orthorhombic cadmium tin arsenide (Pna2₁, #33)
functional: PBE
density: 5.38 g/cm³
energy above competing phases: 9 meV/atom
cohesive energy: 2.59 eV/atom
states at Fermi level: 0.003 per eV per atom
lab value: CdSnAs2 (chalcopyrite, I-42d): density 5.72 g/cm³